Calculated properties

| formula | case | method | remark | integrated s spin density within the atom's PAW sphere [electrons] | p-orbital spin population in the atom's PAW sphere [electrons] | d component of the site-projected spin magnetisation (PAW sphere) [electrons] |
|---|---|---|---|---|---|---|
| amorphous InGaZnO4 with a low mass density of 4.75 g cm⁻³ | In atom (neighbours O at 2.02, 2.06, 2.06 and 2.11 Å; nearest metal Zn at 3.26 Å; 4.72 Å from the defect) at an O vacancy holding one H (charge 0; as H on metal; the missing O was bonded to 2 In and 1 Ga; nearest metals Ga at 1.8 Å, In at 2.2 Å, In at 2.4 Å, Ga at 3.3 Å and Zn at 3.3 Å) | LAK on r2SCAN geometries | a learned potential made the glass; it may ionize in a larger cell; this form is never the stable one in HSE06 | 0.007 | 0.003 | 0.001 |